Calculated properties

crystal, space group, case, method, remark, result, measured
ordered Bi2S0.5Te2.5, #1, "As_Te (site 5 of 5), substitution level 1/15", rVV10, -, substitution energy 0.9 eV, -
CsRbSn4Br10, I422, -, DFT-HSE06, -, energy of mixing from RbSn2Br5 and CsSn2Br5 in the I4/mcm structure 0.718 meV/atom, -
Mg2Ir2Si, #127, -, r²SCAN+SOC, -, energy of formation -0.6 eV per atom, -
NaAcTe2(11-20) slab, #166, 9.4 Å thick film, DFT-PBEsol, -, electron affinity 2.9 eV, -
niobium tetratelluride (NbTe4), #124, "(100) face, 6.5 Å thick film", DFT (LDA), doubtful: it includes the strain energy of another functional's geometry, surface energy 0.3 J/m², -
TiTa3Nb2C3, #156, "Mo_Ta (site 1 of 3), substitution level 1/12", DFT-PBEsol, -, density of states within about 0.4 eV of the Fermi level 0.515 states/eV per atom, -
SnGe4CSi2, #1, -, DFT-PBEsol, -, volume 20 Å³ per atom, -
NbRhCoGa(110) slab, #216, 6.4 Å thick film, DFT-HSE06, -, computed band gap 0.0 eV, -
YFe2Ge2, #139, -, DFT-PBEsol, -, density of states within about 0.4 eV of the Fermi level 0.939 states/eV per atom; spin polarisation near the Fermi level -40.11 %; largest spin moment on one atom 0.641 μB, -
Mg2Zn4S5N, #8, intermediate pair, DFT-PBEsol, -, computed widest gap near the Fermi level 2.082 eV; computed gap between filled and empty levels 0.000 eV, -
AgAuIn2Te8, #2, -, MACE-MPA-0 (machine-learned potential), -, energy of formation -0.1 eV per atom, -
Ba2LaO3, #71, -, DFT-HSE06, -, density of states within about 0.2 eV of the Fermi level 0.232 states/eV per atom, -
ZrNb2N(100) slab, #129, 6.6 Å thick film, r²SCAN+SOC, -, surface energy 2.5 J/m², -
Nb2WSi6, #21, -, PET-OMAD-S (machine-learned potential), -, shear modulus (Hill average) 125.8 GPa; Young's modulus (Hill average) 305.7 GPa; Poisson's ratio (Hill average) 0.215; longitudinal speed of sound in a polycrystal 6.988 km/s; transverse speed of sound in a polycrystal 4.211 km/s; elastic Debye temperature 575.3 K, -
CuBiO3, P21/c, "(001) surface, 8.4 Å film", HISS, -, computed smallest direct gap 2.687 eV, -
HfZr5In6, #71, "Nb_Zr (site 3 of 3), substitution level 1/15", HISS, -, density of states within about 0.4 eV of the Fermi level 0.437 states/eV per atom, -
Mg3Pb5S8, #38, "neutral V_Pb (site 2 of 4), 32-atom supercell", DFT (LDA), -, computed widest gap near the Fermi level 1.124 eV; computed gap between filled and empty levels 0.000 eV, -
Nb2W2S5Te3, P3m1, "V substituting for Nb (site 2 of 2), 1 in 6", HSE06+D3(BJ), doubtful, net spin moment of the cell 0.005 μB, -
Ag7Al3, P-1, "Sn substituting for Al (next to 12 Ag), 1 in 9", DFT-PBEsol, -, substitution energy 0.4 eV, -
Zn2Al2InMnS8, #12, -, DFT-HSE06, -, net moment 0.3 μB per atom, -
VWRh6, #187, "neutral N_i, 24-atom supercell", HSE12s, -, density of states within about 0.4 eV of the Fermi level 0.567 states/eV per atom, -
Mg3HfNi8, Cm, "neutral Ni-on-Mg antisite (next to 3 Hf, 1 Mg and 12 Ni), 36-atom cell", DFT-HSE06, -, density of states within about 0.4 eV of the Fermi level 0.562 states/eV per atom, -
Mg3Y2Co2(100) slab, #65, 7.4 Å thick film, DFT-PBEsol, -, surface energy 1.3 J/m², -
Co3Ni8(100) slab, #12, 11.3 Å thick film, DFT (LDA), -, net moment 0.9 μB per atom, -
CoNi4, C2/m, "(100) surface, 10.6 Å film", DFT-PBEsol, -, net moment 0.9 μB per atom, -
Mg5Ta3N8, #166, -, AM05, -, density of states within about 0.4 eV of the Fermi level 0.152 states/eV per atom, -
Cd5Zn3S7Te, Cm, -, DFT-PBEsol, -, computed widest gap near the Fermi level 0.950 eV; computed gap between filled and empty levels 0.950 eV, -
Sc2AuAl3, #166, "neutral Al_Sc, 24-site supercell, all Δμ = 0 relative to the elemental phases", DFT-HSE06, doubtful: it includes the strain energy of another functional's geometry, defect formation energy 1.7 eV, -
orthorhombic MgSiN2, Pna21, "Pt substituting for Si, 1 in 8", DFT-r2SCAN, -, computed widest gap near the Fermi level 1.952 eV; computed gap between filled and empty levels 0.685 eV, undoped MgSiN2 (Pna21): band gap = 5.6 eV (X-ray emission and absorption)
rock-salt chromium(III) nitride, -, "Ru_Cr, substitution level 1/16", DFT-HSE06, not the ground state, net spin moment of the cell 44 μB; largest spin moment on one atom 2.869 μB, -
Zr2VSe6, -, "neutral Zr_V in a sheet, 36-atom supercell", HISS, doubtful: this k-mesh is coarse for a metal, work function 6.8 eV, -
Y3CoAlS7, P63, "neutral Al-on-Y antisite, 24-atom cell, from the pure elements", DFT-PBEsol, -, defect formation energy 3.8 eV, -